According to HSE06+rVV10 on r2SCAN+rVV10 geometries, one Li atom on a free-standing 1H-MoS₂ sheet with an isolated Mo vacancy (remark: not checked against measurements; leaving the opening costs more) has a ΔE‡ for passage through the sheet from the most stable site of 0.67 eV.
According to a collision-limit estimate on ωB97M-V//PBE0-D3(BJ), the gas-phase reaction HfEt(OMe)3 → Hf(OMe)3 + Et (remark: not checked against measurements) has a log10 of an upper bound on the high-pressure rate constant in s⁻¹ at 200 °C of -12.1, a log10 of an upper bound on the high-pressure rate constant in s⁻¹ at 300 °C of -6.3 and a log10 of an upper bound on the high-pressure rate constant in s⁻¹ at 400 °C of -2.2.
At the r2SCAN + T-matrix and Boltzmann transport level, Mn_Ge in zinc-blende Ge₀.₅Si₀.₅ (ordered model, neutral, 3 unpaired electrons) (remark: this method missed its lab check; leaves out scattering by the defect's spin or reorientation; rough, as its electronic state depends on the k-points; the real, disordered material conducts heat much less well) shows a defect concentration at which κ_latt(300 K) is 10% below its defect-free value of 4.8e+17 cm^-3 and a defect concentration at which κ_latt(300 K) is 50% below its defect-free value of 1.4e+19 cm^-3.
At the r2SCAN on r2SCAN+rVV10 geometries level, a surface Si atom (bonded to 3 Co and 3 Si, and to F of the adsorbate; level with the adsorbate-free surface's top heavy atom) beside reacted SiF4 (split into F3Si (on Co) and F (on Si)) on bare CoSi₂(111) slab whose topmost trilayer is Si–Co–Si (coverage 0.91 per nm²) (remark: other products may be lower) shows a ground-state q_Bader(Si) of 1.22 e and a q_Bader(Si) with the core hole (hole charge included) of 0.43 e.
According to LAK, MoSn2 (P6222) (r2SCAN structure) has a mean Fermi velocity vF of 3.98 ×10⁵ m/s.
According to HSE06 on r2SCAN geometries, an O atom (bonded to 4 In; 2.96 Å from the defect) at an O vacancy (charge 0; the missing O was bonded to 3 In; nearest metals In at 1.7 Å, In at 2.1 Å, In at 2.3 Å, In at 3.3 Å and In at 4.0 Å) in amorphous In2O3 (remark: such values missed their lab check; a learned potential made the glass; the structure isn't a minimum in HSE06; it may ionize in a larger cell) has a ¹⁷O NMR quadrupolar coupling parameter C_Q of 1.19 MHz.
At the r2SCAN+rVV10//rev-vdW-DF2 level, the reaction cyclo[CH2CH2CH2CH2CH2CH]* → cyclo[CH2CH2CH2CH2CHCH]* + H* on Al-terminated γ-TiAl(110) (remark: not checked against measurements; the slab's lower magnetic state isn't used) shows a reaction energy with each species adsorbed separately of -0.16 eV.
According to PBE0-D3(BJ), the gas-phase reaction AlCl2(NEt2) → AlHCl2 + EtN=CHMe (remark: not checked against measurements) has a ΔH_rxn at 298 K of 168.6 kJ mol⁻¹ and a molar reaction entropy Δ_rS_m at 298 K and 1 bar of 181 J/(mol K).
At the r2SCAN with half a core hole level, an O atom (neighbours Zn at 1.84 Å (which has 3 O), In at 2.09 Å (6 O), In at 2.11 Å (6 O); 3.0 Å from the defect) at an O vacancy (charge 0; the missing O was bonded to 1 In, 1 Ga and 2 Zn; nearest metals Ga at 1.7 Å, In at 1.8 Å, Zn at 2.5 Å, Zn at 2.6 Å and Ga at 3.4 Å) in melt-quenched amorphous InGaZnO₄ (quench rate 270 K/ps) (1 eV broadening, energy scale calibrated to ZnO's measured peak) (remark: such values missed their lab check; a learned potential made the glass) shows an oxygen K-edge photoabsorption onset (defined by σ reaching 0.25 Mb) of 531.37 eV, a normalized first moment of the O K-edge XAS spectrum over 528–548 eV of 538.55 eV, an O K-edge XANES peak energy (peak 1 of 3) of 533.4 eV, an absorption peak position E_peak at the O K edge (peak 2 of 3) of 536.2 eV and an energy of the 3rd of 3 peaks in the O K-edge XAS spectrum of 540.5 eV.
According to PBEsol, Al-site Bi impurity at the edge dislocation (b = 1/2⟨110⟩) in Al (Fm-3m) (Burgers vector 1/2⟨110⟩, line along ⟨112⟩, glide plane (111), one defect per 9.8 Å of line) has a Bi nearest-neighbour distance in bulk of 2.97 Å and a q_Löwdin(Bi), bulk of 0.32 e.
According to a collision-limit estimate on ωB97M-V//PBE0-D3(BJ), the gas-phase reaction Zr(nPr)4 → Zr(nPr)3 + nPr (remark: not checked against measurements) has a log10 of an upper bound on the high-pressure rate constant in s⁻¹ at 200 °C of -12.7, a log10 of an upper bound on the high-pressure rate constant in s⁻¹ at 300 °C of -6.9 and a log10 of an upper bound on the high-pressure rate constant in s⁻¹ at 400 °C of -2.9.
According to transition-state theory on r2SCAN+rVV10, the reaction O-H* + RuCpEt(CO)2 → O-Ru(C5H5)(CO)2* + C2H6 (RuCpEt(CO)2 = dicarbonyl(cyclopentadienyl)(ethyl)ruthenium) on amorphous Al₂O₃ with 7.2 OH/nm² (1.11 nm² cell, gas at 10 Pa) (remark: this method missed its lab check on sticking probabilities; includes a surface proton's move; one patch of a glass that a learned potential made; the saddle may be that of another motion; the slab has a lower form; with estimated vibrations) has a log10 of the pre-exponential factor for the reaction from the adsorbed state in s⁻¹ at 250 °C of 12.7 and a log10 of the surface reaction rate constant relative to the adsorbed state, k in s⁻¹, T = 250 °C of -3.7.
At the r2SCAN level, an In atom (bonded to 5 O; 3.82 Å from the defect) at interstitial H (charge +1; as a hydroxyl; nearest metals Ga at 2.4 Å, Zn at 2.5 Å, Zn at 2.6 Å, Zn at 3.1 Å and Ga at 3.2 Å) in amorphous In-Ga-Zn oxide (In:Ga:Zn = 5:1:3) (remark: not checked against measurements; a learned potential made the glass; includes a lasting rearrangement of the glass; without the cell's charged background, about 0.2 eV higher per unit of positive charge; with the core hole its sign may differ) shows an initial-state chemical shift of the In 1s binding energy from its mean in the defect-free film of -0.09 eV and an In 1s BE shift (initial state only, same atom, defective minus pristine) of 0.05 eV.
At the PBE0-D3(BJ)/SMD//B3LYP-D4 level, the aqueous reaction Ti(OH)₃-NHTi(OH)₃ + Cl⁻ (Ti–N cleavage, cluster model of an oxidized Ti nitride surface) (3 further explicit waters, etchant at 1 mol/L, a path on which the metal first binds the new group) (remark: this method missed its lab check; a lower path may exist; the metal has fewer neighbors than in many solids, so may react far more easily than its film; the metal may hold too few waters; ωB97M-V's barriers on metals are below measured ones; forms with a further bridge, which can be much lower, were left out) shows a free energy of activation ΔG_act (25 °C, max. rise from reactants or any prior minimum) of 104.5 kJ mol⁻¹ and a lg(k/s⁻¹) per bond from Eyring theory at 25 °C and c(etchant) = 1 mol/L of -5.5.
At the r2SCAN molecular dynamics level, one impact of a neutral 15 eV Ar atom on bare monoclinic HfO2(-111) (incident along the normal, aimed at a point 0.1 Å from the highest Hf atom, on a line that passes 1.69 Å from O at the top and 0.10 Å from Hf 0.9 Å below the top, slab at 0 K, depths below the host's highest atom, negative above it) (remark: one trajectory, not a mean) shows a projectile depth d(t = 1.3 fs) of -3.54 Å, a projectile depth d(t = 8.9 fs) of -2.89 Å, a projectile depth d(t = 16.6 fs) of -2.24 Å, a projectile depth d(t = 24.3 fs) of -1.59 Å, a projectile depth d(t = 32.7 fs) of -0.96 Å and a projectile depth d(t = 38.4 fs) of -0.75 Å.
According to r2SCAN+rVV10, titanium-doped HfO₂, monoclinic P21/c polymorph, 12.5% cation-site doping (clamped to the polar phase's (111) plane at 0% biaxial strain, in its own lowest orientation, one quasi-random Hf28Ti4O64 cell) (remark: the monoclinic phase is strongly distorted) has a cell volume divided by the number of cation sites of 34.30 Å³ and an average biaxial film stress σf (compressive negative) of 1.7 GPa.